formula	symmetry	case	theory	remark	result
protonolysis reaction TaH2Br3(g) + H2(g) → TaH3Br2(g) + HBr(g)	-	-	transition-state theory with Eckart tunneling on PW6B95-D3(BJ)//ωB97X-D3(BJ)	the same calculation in ωB97M-V missed its lab check on rates	log10 of the rate constant in cm³ molecule⁻¹ s⁻¹ (100 °C, high-pressure limit) -31.3; log10 of the rate constant in cm³ molecule⁻¹ s⁻¹ (200 °C, high-pressure limit) -27.0; log10 of the rate constant in cm³ molecule⁻¹ s⁻¹ (300 °C, high-pressure limit) -24.3; log10 of the rate constant in cm³ molecule⁻¹ s⁻¹ (400 °C, high-pressure limit) -22.3
Ni3Si	Pm-3m	Pt migration by the interstitial mechanism	r2SCAN	-	Bader charge of Pt (in the lowest state) -0.84 e; magnetic moment of Pt (in the lowest state) 0.02 μB; relaxation volume (in the lowest state) 24.3 Å³; shortest Pt-Ni distance (in the lowest state) 2.55 Å; shortest Pt-Si distance (in the lowest state) 2.55 Å
a-InGaZnO (In:Ga:Zn = 2:3:1)	-	Ga atom (bonded to 4 O; to 5 O without the defect; 2.77 Å from the defect) at interstitial H (charge -1; as a hydroxyl; nearest metals In at 2.6 Å, Ga at 2.6 Å, In at 2.7 Å, Ga at 2.8 Å and In at 2.8 Å)	LAK on r²SCAN geometries	such values missed their lab check; a learned potential made the glass; metals trap two of the electrons, and in HSE06 such forms are almost never as stable as charge +1; includes a lasting rearrangement of the glass	quadrupole coupling C_Q of ⁷¹Ga 26.0 MHz
AlN(10-10) surface with each top-layer Al capped by one NH2 and each top-layer N by one H	-	band of the Hf-N stretch of N bonded to two C and Hf (mixed with the rock of CH3 bonded to N; 2 modes per cell) at the reacting site after the step N-H* + Hf(NMe2)4 → N-Hf(NMe2)3* + HNMe2, 0.9 nm² cell	r²SCAN+rVV10	noisy force constants; the product may have lower forms	harmonic wavenumber (intensity-weighted mean) 530 cm-1; harmonic wavenumber with D in place of H 467 cm-1